- RhCp(cod)/H2O2 thermal ALD process for Rh on Rh(111), doses: 10 Pa for 2 s then 100 Pa for 10 s, with 5 s purges, cod: 1,5-cyclooctadiene: a mean-field microkinetic model on optB88-vdW//rev-vdW-DF2 (worse than guessing on published processes) (remark: this model missed its lab check; the model has no sink for the precursor's carbon, so any that stays limits growth; self-limited growth) net Rh growth per cycle (300 °C) 1.7 atoms/nm², net Rh growth per cycle (400 °C) 1.8 atoms/nm²